When an O vacancy in amorphous InGaZnO4 (cooled at 3 K/ps) (168-atom sample no. 3) is calculated with HISS (remark: a learned potential made the glass; not checked against measurements), the energy separation E_C − E_T for the +2/0 transition between the lowest-energy sites of the two charge states is 0.12 eV.